DFT results

With HSE06@PBE, we obtain for the (010) surface of Be3ZnO4 in #38 (thickness t = 17.0 Å) an electron affinity χ of 3.73 eV.

Calculations on v_Mo⁰ in ZrMoN2 in #187 (supercell of 32 atoms) with r2SCAN yield a mean radial shift ⟨Δr⟩ of the defect's first neighbours (negative if inward) of 0.225 Å and a largest atomic shift in the host crystal of 0.389 Å.